Simulation summary

crystal  space group  system  method  Poisson's ratio ν_H in the Hill approximation  isotropic aggregate V_P [km/s]  aggregate shear-wave velocity V_S [km/s]  Debye temperature from elastic wave velocities [K]
Lu4NO3  Pm-3m, No. 221  at the lattice parameters of Sc4NO3  hybrid DFT (HSE06)  0.292  6.305  3.415  511.0
Cs2WBr6 (cesium hexabromotungstate(IV))  Fm-3m, No. 225  -  PBEsol+U  0.273  2.016  1.127  116.9